DFT results

Crystal  Symmetry  System  Theory  Remark  Result
amorphous SiO2 with 4.1 OH per 100 Å² of surface  -  (1,3-cyclohexadiene)(p-cymene)ruthenium adsorbed, surface cell area 1.45 nm²  r2SCAN+rVV10  one patch of a glass that a learned potential made; the slab has a lower form  change in the cell's dipole moment on adsorption (positive if its positive end points outward) 0.20 e Å; zero-point energy correction to the adsorption energy 0.06 eV; harmonic adsorption entropy at 250 °C and 1 bar -213 J/(mol K)
hexagonal Ru  P63/mmc, hexagonal  randomly distributed H interstitials, concentration of 6.2 per 100 host sites  LDA on PBEsol geometries  -  g(EF), electronic density of states per atom at the Fermi level 0.85 states/(eV atom)